Crystal & Space group & System & Functional & Remark & Result \\
\hline
free-standing pentagonal PdSe$_2$ ML with Y on one Pd site & - & - & rev-vdW-DF2 & such values missed their lab check & charge-state transition level (0/+) referenced to the VBM 0.42 eV; charge-state transition level (0/+) under the CBM 0.97 eV; vacuum-referenced (+1/0) charge transition level -5.18 eV; charge-state transition level (−/0) referenced to the VBM 0.86 eV; charge-state transition level (−/0) under the CBM 0.54 eV; vacuum-referenced (0/-1) charge transition level -4.74 eV \\
pair of neutral Cr and Pb atoms in vacuum & - & lowest potential curve found, separated-atom asymptote set to zero & scalar-relativistic LDA & not checked against measurements; lacks spin-orbit coupling, which matters here & V(r = 1.6 Å) 14.15 eV; V(r = 1.8 Å) 4.672 eV; V(r = 2 Å) 0.657 eV; V(r = 2.2 Å) -1.021 eV; V(r = 2.4 Å) -1.813 eV \\
the gas-phase ion-pair formation e⁻ + NH → N⁺ + H⁻ + e⁻ & - & - & r2SCAN-D4//ωB97X-D3(BJ) & not checked against measurements & thermodynamic energy threshold E$_{thr}$ at 0 K 17.55 eV \\
B substituting for one Al atom in the outermost atomic layer of Al-terminated RuAl(100) & - & - & rev-vdW-DF2 & run without spin, though it may be magnetic & height of the boron atom over the uppermost atoms of the pristine surface -0.70 angstrom; off-centre displacement of the boron atom 0.70 angstrom; minimum B–Ru interatomic distance 2.11 angstrom; minimum B–Al interatomic distance 2.24 angstrom; Bader charge of the boron atom -0.23 e; largest host-lattice atomic displacement u$_{max}$ 0.12 angstrom \\
2H-MoS2 & P63/mmc & Bi on Mo's site & r2SCAN+rVV10 with HSE06 band edges & not converged with the cell's size; spin-orbit coupling matters here, and is left out; a charge may not be stable; this method missed its lab check & charge-state transition level (0/+) referenced to the VBM 0.00 eV; charge-state transition level (0/+) under the CBM 1.48 eV \\
ZnO (zinc(II) oxide) & P6$_3$mc & 1/3[$\bar{1}$2$\bar{1}$0](10$\bar{1}$0) slip, interplanar spacing 1.87 Å at the slip plane, free-electron concentration 2×10²⁰ cm⁻³ & DFT-r2SCAN & - & magnitude of the slip vector 3.236 angstrom \\
clean (001) surface of C54-TiSi$_2$ & - & reaction Hf(NMe2)4 → Hf(NMe2)3* + NMe2* (Hf(NMe2)4 = tetrakis(dimethylamido)hafnium) at a full inhibitor layer of bis(dimethylamino)dimethylsilane (bound by SiMe2(NMe2)2 → SiC4H12N* + C2H6N*; 1.3 per nm²), less one molecule per cell,, A = 1.57 nm² per cell & optB88-vdW//r2SCAN+rVV10 & not checked against measurements; the slab has a lower form & transition-state energy referenced to the reactants at infinite separation -2.66 eV; transition-state energy relative to the adsorbed state 0.49 eV; shift of the transition-state energy by the inhibitor, inhibited less uninhibited surface, each at its best site 0.04 eV; energy of the adsorbed products relative to the separated reactants -3.00 eV \\
gas-phase reaction ZnMe(Me-amd) → ZnMe + Me-amd & - & Me-amd: N,N'-dimethylacetamidinato & r2SCAN-D4//PBE0-D3(BJ) & not checked against measurements & reaction enthalpy for bond cleavage at 298 K 334.5 kJ mol⁻¹ \\
gas-phase dissociative ionization e⁻ + Fe(allyl)2 → Fe(allyl)⁺ + allyl + 2 e⁻ & - & - & B2GP-PLYP-D3(BJ)//ωB97X-D3(BJ) & not checked against measurements; a ground state's spin is unsure & thermodynamic energy threshold E$_{thr}$ at 0 K 9.93 eV \\
elementary step H$_2$* + Cl* ⟶ HCl* + H* on Cl-precovered Mo(110) at 8.9 Cl per nm² & - & in-plane cell area 1.12 nm² & harmonic transition-state theory on optB88-vdW//rev-vdW-DF2 & the same calculation in rev-vdW-DF2 missed its lab check on clean surfaces' barriers; the barrier may be too high, as the path starts above the reactants' lowest state; the layer rearranges into a higher form than its reference, and a lower one may exist & log10 of the forward reaction rate per site in s⁻¹ at unit coverages and 200 °C -0.2; log10 of the forward reaction rate per site in s⁻¹ at unit coverages and 300 °C 1.4; log10 of the forward reaction rate per site in s⁻¹ at unit coverages and 400 °C 2.5 \\
Si (elemental silicon) & Fd$\bar{3}$m & stretched equally in all directions within (111), thickness unconstrained & DFT-r2SCAN & - & dilatation (V − V$_0$)/V$_0$ at ε$_{biaxial}$ = 24% 44.3 % \\
bare Co(0001) slab & - & surface Co atom (bonded to 9 Co, and to C of the adsorbate; 0.1 Å above the adsorbate-free surface's top heavy atom; one of 3 alike) beside reacted GaEt3 (split into C4H10Ga (on Co) and C2H5 (on Co)), 1.19 nm⁻² coverage & r2SCAN on r2SCAN+rVV10 geometries & other products may be lower & Q$_{Bader}$ of Co (ground state) 0.11 e; Bader charge of Co with the core hole (hole charge included) -0.01 e; local spin moment m$_s$(Co) in the ground state 1.80 μB; Co local magnetic moment (spin part, with core hole) 0.48 μB \\